DFT results

| Crystal | Case | Method | Ir 4f7/2 binding energy (referenced to the Fermi level, calibrated to one measured line) [eV] | ΔEB(Ir 4f7/2) relative to the substrate line [eV] |
|---|---|---|---|---|
| p(2×2)-O/Ir(111) (0.25 ML, fcc hollow) | surface Ir atom (bonded to O and 9 Ir, and to S of the adsorbate; 1.1 Å below the adsorbate-free surface's top heavy atom; one of 2 alike) beside adsorbed atomic S, coverage 0.98 per nm² | PBEsol ΔSCF on r²SCAN+rVV10 geometries | 60.97 | 0.16 |